DFT results

[ωB97X-D3(BJ)] the transition state of the gas-phase protolysis Rh(CH2CHCH2)3 + N2H4 → Rh(CH2CHCH2)2(NH2NH) + CH3CHCH2, singlet path: Rh-C distance (breaking bond) = 2.30 Å, Rh-C Mayer bond order (breaking bond) = 0.77, H-N distance (breaking bond) = 1.39 Å, H-N Mayer bond order (breaking bond) = 0.32, Rh-N distance (forming bond) = 2.07 Å, Rh-N Mayer bond order (forming bond) = 0.62
[harmonic transition-state theory on optB88-vdW//rev-vdW-DF2] the reaction Si2Cl6* → SiCl2SiCl3* + Cl* on Co/Si-terminated CoSi(100) (remark: the same calculation in rev-vdW-DF2 missed its lab check on barriers; an adsorbate has partly split): log10 of the backward rate constant in s⁻¹ (300 °C, per site at unit coverages) = 5.6
[LAK with a full core hole on r2SCAN geometries] amorphous In-Ga-Zn oxide (In:Ga:Zn = 1:3:2), O atom (neighbours Ga at 1.83 Å (which has 4 O), Ga at 1.87 Å (5 O), Ga at 1.96 Å (5 O)), defect-free, quenched sample 1, 1 eV broadening, energy scale calibrated to ZnO's measured peak (remark: not checked against measurements; a learned potential made the glass): peak cross-section of the O K-edge absorption (1st of 2 peaks) = 1.17 Mb, peak cross-section of the O K-edge absorption (2nd of 2 peaks) = 0.86 Mb
[RPBE//rev-vdW-DF2] elementary step C2H5* + O* → CH3CH* + OH* on W(110) (remark: not checked against measurements): reaction energy (each species adsorbed separately) = 0.85 eV
[harmonic transition-state theory on rev-vdW-DF2] reaction Mo(C6H6)* → Mo(cyclo[CCHCHCHCHCH])* + H* on Mo(321) (remark: this method missed its lab check on barriers; the barrier may be far too high, as the path may not begin at the reactant's lowest pose): log10 of the forward rate constant in s⁻¹ (200 °C) = 4.1, log10 of the forward rate constant in s⁻¹ (300 °C) = 5.8, log10 of the forward rate constant in s⁻¹ (400 °C) = 7.0, log10 of the backward rate constant in s⁻¹ (300 °C, per site at unit coverages) = 1.6
[r2SCAN on HSE06 geometries] bixbyite In2O3 (space group Ia-3), S on O's site, charge +3, spin 1/2, about C1 symmetry, nucleus: S with 1 O at 1.59 Å and 3 In at 2.51 to 2.63 Å, part of the defect and with the most spin (remark: this charge is never the stable one): quadrupole coupling eQVzz/h of ³³S = 41.5 MHz, net spin on the atom (in its Voronoi cell) = 0.391 electrons
[HSE06 on r2SCAN geometries] non-crystalline In-Ga oxide of metal composition In:Ga = 2:1, Ga atom (bonded to 5 O; 3.89 Å from the defect) at an O vacancy (charge +2; the missing O was bonded to 3 In and 1 Ga; nearest metals Ga at 2.1 Å, In at 2.2 Å, In at 2.6 Å, In at 2.6 Å and Ga at 3.3 Å) (remark: such values missed their lab check; a learned potential made the glass): quadrupole coupling C_Q of ⁷¹Ga = 12.2 MHz
[a collision-limit estimate on r2SCAN-D4//PBE0-D3(BJ)] the gas-phase reaction W(CF3)F5 → WF5 + CF3 (remark: not checked against measurements): log10 of an upper bound on the high-pressure rate constant in s⁻¹ (200 °C) = -0.6, log10 of an upper bound on the high-pressure rate constant in s⁻¹ (300 °C) = 2.9, log10 of an upper bound on the high-pressure rate constant in s⁻¹ (400 °C) = 5.4